According to PET-OMat-S (machine-learned potential), Fe3Pd in P2/m, No. 10 has a formation enthalpy of 0.06 eV/atom.
At the vdW-DF level, Zn3Ge in Immm (remark: doubtful: it includes the strain energy of another functional's geometry) shows a formation enthalpy of 0.19 eV/atom.
At the DFT (LDA) level, Sr4CoAg3 in R-3m, No. 166 (remark: not the ground state) shows a formation enthalpy of 0.08 eV/atom.
According to r2SCAN-L, Ge2Si in I4/mmm, No. 139 (I4/mmm before relaxation) has a formation enthalpy of 0.55 eV/atom.
At the DFT-r2SCAN level, Pb4SeS3 in Cmmm shows a formation enthalpy of -0.67 eV/atom.
According to MS2, GaSbO4 in Pnc2, No. 30 has a formation enthalpy of -1.67 eV/atom.
According to DFT-PBEsol, LiY2RuO6 in C2/m, No. 12 has a formation enthalpy of -2.51 eV/atom.
According to DFT-r2SCAN, Ni9AlSn2 in P4/mmm, No. 123 has a formation enthalpy of -0.23 eV/atom.
At the DFT-PBEsol level, Zr3Si4C7 in R3m shows a formation enthalpy of -0.03 eV/atom.
At the SCAN level, CdZn2Se2Te in P3m1, No. 156 (remark: doubtful: it includes the strain energy of another functional's geometry) shows a formation enthalpy of -0.61 eV/atom.
According to PET-OMat-S (machine-learned potential), HfPdCuIn in F-43m, No. 216 has a formation enthalpy of -0.44 eV/atom.
According to DFT-HSE06, ordered Sn0.5Si3.5C in Cm, No. 8 (remark: doubtful: it includes the strain energy of another functional's geometry) has a formation enthalpy of 0.27 eV/atom.